* gallium sesquioxide in R3m: r2SCAN ΔEf -2.00 eV/atom; vs lab value: Ga2O3 (C2/m): formation enthalpy = -1079 kJ/mol, or -2.237 eV/atom
* VCrB in Cmcm: r2SCAN ΔEf -0.53 eV/atom
* CaRu3B2 in P6/mmm: r2SCAN ΔEf -0.29 eV/atom
* Na3Gd(PO4)2 in P-1: r2SCAN ΔEf -2.76 eV/atom
* magnesium tetrahydridoborate in F222: r2SCAN ΔEf -0.25 eV/atom
* FeNiCu2 in R3m: r2SCAN ΔEf 0.04 eV/atom
* K5Co2O6 in C2/c: r²SCAN+U ΔEf -1.45 eV/atom
* TiIrGa5 in P4/mmm: r2SCAN ΔEf -0.41 eV/atom
* Ag6Ga2Al in P-1: r2SCAN ΔEf 0.01 eV/atom
* CuInI2Br2 in P1: r²SCAN+rVV10 ΔEf -0.61 eV/atom
* Sc3PdO in Cmcm: r2SCAN ΔEf -1.67 eV/atom
* C24H14 in P21/c: r²SCAN+rVV10 ΔEf 0.03 eV/atom